Simulation summary

compound & system & functional & remark & A_iso(¹⁷⁷Hf) [MHz] & axial part (A∥ − A_iso)/2 of the ¹⁷⁷Hf hyperfine tensor [MHz] \\
\hline
m-hafnium(IV) oxide & Ta_Hf–C_O center, charge -2, spin 1/2, on the O site with 4 Hf at a mean 2.20 Å, about C1 symmetry, nucleus: Hf with 7 O at 2.05 to 2.26 Å, 3.43 Å from the atom with the most spin & PBEsol on HSE06 geometries & hardly checked against measurements for such a metal; the isotropic part lacks core polarization & 17.3 & 0.33 \\